Simulation summary

Formula & Space group & System & Functional & Remark & Electron effective mass m* [mₑ] & lab value \\
\hline
GaBPSb & P3m1, trigonal & - & PBEsol+SOC & - & 0.37 & - \\
nitratine (NaNO3) & R-3c & - & PBEsol & - & 2.47 & - \\
InGaAlAs3 & Imm2, orthorhombic & - & PBE & doubtful: the gap is so narrow that the bands may be inverted & 0.02 & - \\
Li8Se3O & Pm-3m, cubic & - & PBEsol & - & 0.43 & - \\
cubic zinc telluride & - & (001) biaxial strain, ε = +0.5% & LAK & - & 0.11 & unstrained ZnTe (F-43m): electron mass = 0.12 m_e (average weighted mass) \\
HfSiC2 & P3m1 & -0.8% biaxial strain in the (0001) plane & revPBE & - & 0.39 & - \\
zinc-blende AlP & F-43m & - & PBE & - & 0.33 & - \\
calcite-type magnesium carbonate & - & - & PBEsol & - & 1.18 & - \\
cubic gallium phosphide & - & under 0.5 GPa pressure & PBE & - & 0.31 & GaP (F-43m): electron mass = 0.25 m_e (n-type, cyclotron mass, B along [100], pulsed-field cyclotron resonance) \\
Al3PAs2 & P3m1, trigonal & (10-10) plane strained biaxially by +2%, remaining dimensions unchanged & WC & doubtful & 0.32 & - \\
cubic boron nitride & - & (110) biaxial strain, ε = +1% & PBE & - & 0.39 & - \\
cubic BaSnO3 & Pm-3m & at 10 GPa & PW91 & - & 0.20 & BaSnO3 (Pm-3m): electron mass = 0.4 m_e (film, 298 K, from thermopower versus carrier density, La-doped, thermopower modulation) \\